1T-silicon ditelluride (P-3m1, trigonal) by optB86b-vdW -> magnetization M 0.0 μB/atom
In3S4 (indium sulfide) (C2/m, monoclinic) by r²SCAN -> magnetization M 0.0 μB/atom